DFT results

RbLiOsBr6 [P312] was studied in r²SCAN+rVV10, where its magnetization M equals 0.0 μB per atom.